Simulation summary

1. CaS<sub>3</sub> (space group No. 113): CAM-B3LYP volume 21.3 Å3/atom
2. LiScO<sub>2</sub> (space group No. 141): SCAN+rVV10 volume 10.0 Å3/atom
3. Ni<sub>2</sub>CuIn (space group No. 225): SevenNet-0 (machine-learned potential) volume 13.3 Å3/atom
4. La₂RuPtSi₆ (space group #38): r2SCAN volume 18.2 Å3/atom
5. ordered CdS<sub>0.2</sub>Te<sub>0.8</sub> (space group No. 82): HSE06 volume 33.1 Å3/atom
6. In<sub>2</sub>NAs (space group No. 156): AM05 volume 21.4 Å3/atom
7. ScTiAg4 (space group P4/mmm): PET-OMat-S (machine-learned potential) volume 18.1 Å3/atom
8. ordered Sr<sub>0.5</sub>Ca<sub>0.5</sub>ZrO<sub>3</sub> (space group No. 44): PBEsol volume 13.3 Å3/atom